Compound, Symmetry, Functional, Band gap Eg of an isolated single layer at the HSE06 level [eV]
RuIr8(NH3)2(AsS)8(S2), "P2_1/c, #14", HSE, 0.86
Bi2GeS4, "R-3m, #166", "the single-layer tool (HSE06, on r2SCAN+rVV10's structure)", 1.44